When Au8AgZn6 (R-3) is calculated with HSE06 hybrid DFT, the electronic DOS in a window of about ±0.4 eV centered on the Fermi energy is 0.238 states/eV per atom. When a V_Nb^× center in Nb4BaLi3O12 (No. 204) (periodic cell with 40 atoms) is calculated with r2SCAN meta-GGA, the average displacement of first-nearest-neighbor atoms away from the defect site is 0.152 Å and the largest displacement magnitude among host-lattice atoms is 1.399 Å. We ran SG4 on Mg substituting for Al in purple plague (AuAl2) (Fm-3m) (1 in 32) (remark: doubtful) and found that its substitutional energy is 0.1 eV. We ran MACE-MPA-0 (machine-learned potential) on Ag2SnSe3 (Fdd2) and found that its polycrystalline shear modulus in the Voigt-Reuss-Hill approximation is 9.26 GPa, its Young's modulus (Voigt–Reuss–Hill average) is 25.68 GPa, its Poisson's ratio (Voigt–Reuss–Hill average) is 0.387, its aggregate compressional wave velocity VP is 3.010 km s⁻¹, its polycrystalline transverse sound velocity is 1.294 km s⁻¹ and its θD^el is 142.3 K. We ran vdW-DF3-opt1 on BaB6(110) surface (No. 221) (film thickness 15.0 Å) (remark: doubtful: it includes the strain energy of another functional's geometry) and found that its E_surf is 2.9 J/m^2. We ran mBEEF on NiBa3O4 (No. 167) and found that its maximum local spin moment is 1.376 μ_B. We ran HSE06 hybrid DFT on BeMg3Ge4P8 (No. 5) and found that its absorption edge at α = 10 μm⁻¹ is 2.964 eV, its power reflection coefficient at 589 nm is 26.64 %, its refractive index at a wavelength of 589 nm is 3.134, its absorption index k at 589 nm is 0.010, its refractive index at a wavelength of 193 nm is 2.212 and its absorption index k at 193 nm is 2.561. When BiIn2SbTe6 (Pm) is calculated with r2SCAN+D4, the calculated electronic band gap is 0.2 eV. When Cu2NiPd(11-20) surface (No. 166) (film thickness 5.2 Å) is calculated with HSE06 hybrid DFT, the electronic DOS in a window of about ±0.2 eV centered on the Fermi energy is 0.210 states/eV per atom, the degree of spin polarisation around EF is 12.59 % and the maximum local spin moment is 1.099 μ_B. When MoWTaP3 (No. 146) is calculated with DFT (PBEsol), the electronic DOS in a window of about ±0.4 eV centered on the Fermi energy is 0.443 states/eV per atom. We ran HISS on a thin (001)-oriented layer of Ti5O2 (t ≈ 8 Å, outermost Ti atoms replaced with Zr) and found that its workfunction is 2.8 eV. We ran AK13 on Mn substituting for Si in Si2CN4 (Aea2) (25% Mn) and found that its total magnetic moment per cell is 3 μ_B and its maximum local spin moment is 3.017 μ_B.